Simulation summary

arsenic telluride, nanosheet; PBEsol (remark: without LO-TO splitting); ω$_{max}$(Γ) 211 cm⁻¹
cadmium tin sulfide (CdSnS$_2$) (#129); r2SCAN; electronic density of states near the Fermi level (within about 0.2 eV) 0.170 states/eV per atom
copper manganese oxide (CuMnO$_2$) (#123); PBEsol (remark: doubtful: it includes the strain energy of another functional's geometry); enthalpy of formation -1.03 eV per atom
NiP2SnSe6 (C2); vdW-DF-C09; magnetic moment per atom 0.17 Bohr magnetons per atom
intermetallic ZrNbMn (#74); PBE; enthalpy of formation -0.10 eV per atom
Li2CdSiSe4 (I-4); MACE-MPA-0 (machine-learned potential); Hill-averaged shear modulus G$_H$ 14.46 GPa; Young's modulus (Voigt–Reuss–Hill average) 37.69 GPa; elastic constant C$_{11}$ 47.25 GPa; elastic constant C$_{12}$ 21.28 GPa; elastic constant C$_{13}$ 26.71 GPa; elastic constant C$_{33}$ 44.16 GPa
Ge1 O6 Si2 (#21), (010) plane strained biaxially by -0.8%; PBEsol+D3(BJ); calculated electronic band gap 4.32 eV
cubic perovskite barium titanate, (111) plane strained biaxially by +1.2%; PBE+U; strain energy per atom 3.906 meV/atom; ⟨σ$_∥$⟩ (tension positive) 4.078 GPa
intermetallic Rh$_3$Al$_4$ (#139); PBEsol; cell volume per atom 14.6 Å3/atom
ordered SnS$_{0.5}$Se$_{0.25}$Te$_{0.25}$ (#12), same cell size and shape as Pb$_4$S$_2$SeTe; r2SCAN (remark: doubtful: the gap is so narrow that the bands may be crossed or inverted); calculated electronic band gap 0.06 eV
ordered Zr$_{0.5}$Ti$_{0.5}$O$_2$ (#119), (001) plane strained biaxially by +4.5%; WC; cell volume per atom 13.3 Å3/atom
intermetallic AuCuFe$_2$Bi$_2$ (#115); PBE; cell volume per atom 18.7 Å3/atom
Li4MoO4 (I4/m); PBEsol; electronic density of states near the Fermi level (within about 0.2 eV) 0.286 states/eV per atom; spin polarisation near the Fermi level 56.28 %; largest local spin magnetic moment μ$_{spin}$ 0.432 Bohr magnetons
intermetallic TaWMo (#42), uniaxial strain ∥ [100]: -1.5%; PBE; electronic density of states near the Fermi level (within about 0.2 eV) 0.488 states/eV per atom; Fermi velocity averaged over the Fermi surface 7.576 10⁵ m/s; strain energy per atom 4.292 meV/atom; uniaxial stress (tension positive) -5.226 GPa
ordered Hf$_{0.25}$Zr$_{0.75}$Se$_2$ (#215), at 0.5 GPa; MACE-MPA-0 (machine-learned potential); cell volume per atom 24.1 Å3/atom
I1 N1 Nb1 (#187); MACE-MPA-0 (machine-learned potential) (remark: doubtful: it includes the strain energy of another functional's geometry); enthalpy of formation -0.18 eV per atom